First-principles data

Zn2Au9Sr (I4_1/amd) / r2SCAN meta-GGA / average interband ε₂ between 800 and 2500 nm: 51